Calculated properties

monoclinic Ga2O3, sulfur–lithium complex (SO–LiGa), charge 0, on the Ga site with 4 O at 1.84 to 1.87 Å and the O site with 3 Ga at 1.84 to 1.94 Å, atom: Li with 4 O at 1.81 to 2.34 Å, 1 S at 2.52 Å and 1 Ga at 2.58 Å, part of the defect by r2SCAN ΔSCF (remark: such values missed their lab check, which had only other elements) -> Li 1s core-level shift with respect to Li_Ga in the -2 charge state 0.92 eV, initial-state Li 1s binding-energy shift with respect to the Li_Ga defect with charge -2 1.19 eV, final-state relaxation contribution to the Li 1s BE shift (reference: Li on the Ga sublattice at charge -2) -0.27 eV
monoclinic HfO2, lithium–silicon complex (Li_i–Si_Hf), charge +1, atom: Li with 5 O at 1.90 to 2.08 Å, 1 Si at 2.43 Å and 1 Hf at 2.78 Å, part of the defect by PBEsol ΔSCF on r2SCAN geometries (remark: such values missed their lab check, which had only other elements) -> Li 1s core-level shift with respect to Li_Hf in the -3 charge state 0.56 eV
wurtzite ZnO in P63mc, Na on Zn's site next to interstitial Li, charge 0, atom: Li with 3 O at 1.87 to 1.94 Å, 1 Na at 2.41 Å and 5 Zn at 2.43 to 2.52 Å, part of the defect by PBEsol ΔSCF on r2SCAN geometries (remark: such values missed their lab check, which had only other elements) -> Li 1s core-level shift with respect to Li_Zn in the -1 charge state 1.82 eV
rock-salt MgO, lithium–gallium complex (LiMg–GaMg), charge 0, atom: Li with 6 O at 2.12 to 2.19 Å, part of the defect by r2SCAN ΔSCF (remark: such values missed their lab check, which had only other elements) -> Li 1s core-level shift with respect to Li_Mg in the -1 charge state 0.41 eV, initial-state Li 1s binding-energy shift with respect to the Li_Mg defect with charge -1 0.40 eV, final-state relaxation contribution to the Li 1s BE shift (reference: Li on the Mg sublattice at charge -1) 0.01 eV